crystal; symmetry; theory; result
Cs5CdNi4F15; P63/mmc; r2SCAN+U; "mean Bader effective charge QB of Cs 0.93 e; mean Bader effective charge QB of Cd 1.51 e; mean Bader effective charge QB of Ni 1.46 e; mean Bader effective charge QB of F -0.80 e"
C5H8N2O; P-1; r2SCAN+rVV10; "E_above_hull 154 meV/atom; cohesive energy per atom 4.59 eV atom⁻¹; D_calc 1.36 g cm⁻³"
ScZr3Rh12; P4/mmm; r2SCAN; K0 223 GPa
C22H28CuN2O10; P-1; r2SCAN+rVV10 shifted to the HSE06 gap; "n(589 nm) at 21° from the b axis 1.53; RI at 589 nm (vibration direction 13° from a) 1.70; refractive index at 28° from [001] at a wavelength of 589 nm 1.80"
ScTiB4; P6/mmm; r2SCAN; mean ε2 over 800–2500 nm (interband only, no Drude term) 10
β-In(IO3)3; -; r2SCAN+rVV10; "In 5s electron count per atom (filled states) 0.5; VBM-referenced center of mass of the occupied In 5s partial DOS -5.44 eV; In 5p electron count per atom (filled states) 0.8; VBM-referenced center of mass of the occupied In 5p partial DOS -3.80 eV; I 5p electron count per atom (filled states) 2.2; VBM-referenced center of mass of the occupied I 5p partial DOS -4.81 eV"
Ba2CaCu2MoO8; P4/mmm; r2SCAN; net magnetization 0.0 μ_B/atom
NpB4; P4/mbm; r2SCAN; DOS at the Fermi level 0.21 per eV per atom